Computed values

According to SevenNet-l3i5 (machine-learned potential), cubic HfO2 (Fm-3m) has an energy per atom referenced to the P21/c structure of 84.91 meV atom⁻¹.